DFT results

Compound, Symmetry, Case, Functional, Remark, net magnetization [μB per atom]
sodium manganese trichloride (NaMnCl3), #148, -, DFT (LDA), -, 1.0
TaTiFe, #74, -, r²SCAN+rVV10, -, 0.3
cobalt monogermanide (CoGe), #62, "(100)-oriented surface, 13.4 Å slab", r²SCAN+rVV10, "doubtful: the cells may be in different spin or electronic states, so their differences needn't come from the stated change", 0.5
RuPt2O6, P-31m, -, r²SCAN+rVV10+SOC, -, 0.2
FeCo3Ga2, #123, "(101)-oriented surface, 8.1 Å slab", HISS, -, 1.4
Cr4InAlC2, #187, "(11-20)-oriented surface, 7.2 Å slab", DFT (LDA), doubtful, 0.5
EuIrSn2, #63, -, DFT-r2SCAN, -, 1.7
CrGe2F6, #2, -, BEEF-vdW, -, 0.4
Mn2NiO8, #147, -, MS-B86bl, -, 0.2
ZrCr3Mo3P4, #187, -, PBEsol+SOC, -, 0.1
Mn2HfWO8, #65, -, HSEsol, not the ground state, 0.7
Pd13Ni2, #2, "(100)-oriented surface, 9.3 Å slab", DFT-HSE06, -, 0.5